DFT results

With DFT-r2SCAN, we obtain for CuTa3O8 [P-1] a net spin moment of 0.0 μB/atom.
Calculations on Li2Ba4SrGa2P4H2S2 [Imm2] with DFT-r2SCAN yield an average volume per atom of 22 Å^3/atom.
With DFT-HSE06, we obtain for ScHO [Pnma] a formation energy of -2.3 eV atom⁻¹.
Calculations on TlNbO2F2 [Pc] with r²SCAN+rVV10 yield a formation energy of -2.7 eV atom⁻¹.
With DFT-r2SCAN, we obtain for NiSi2 [Fm-3m] a formation energy of -0.3 eV atom⁻¹. Experiment gives it a formation enthalpy of -20.7 kcal/mol, or -0.299 eV/atom (CaF2 type).
Calculations on AlSb [P42/mnm] (carriers: holes, per-atom: 0.1) with DFT-r2SCAN yield a SC transition temperature (r2SCAN, hole-doped, 0.1 h⁺/atom) of 0.7 K, a T_c (anisotropic, r2SCAN, 0.1 holes/atom) of 0.7 K, an EPC constant λ at a p-type doping level of 0.1 holes/atom (r2SCAN) of 0.45 and an ω_log (r2SCAN, 0.1 holes/atom) of 11.4 meV.
With DFT-r2SCAN, we obtain for Ba2IrH5 [P4/nmm] a volumetric mass density of 5.98 g/cm3, a decomposition energy (negative if stable) of 1 meV/atom and a cohesive energy of the solid of 3.53 eV atom⁻¹.
Calculations on Be4TeO7 [F-43m] (temperature: 300) with DFT-HSE06 yield a lattice thermal conductivity along the most conductive direction at 300 K from the Boltzmann transport equation with HSE06 of 73.17 W/(m·K), a mean lattice contribution to the thermal conductivity at 300 K with all elements monoisotopic (Boltzmann equation, HSE06) of 78.04 W/(m·K), a proportion of heat-carrying phonon scattering due to 4-phonon interactions at 300 K (Peierls-Boltzmann equation, HSE06 hybrid functional) of 3.0 %, a phonon mean-free-path at a normalised accumulated thermal conductivity of 0.5 at 300 K (Peierls–Boltzmann equation, HSE06) of 174.8 nm, a κ_L along a at 300 K (HSE06, BTE) of 73.17 W/(m·K) and a lattice thermal conductivity along the b axis at 300 K from the Boltzmann transport equation with HSE06 of 73.17 W/(m·K).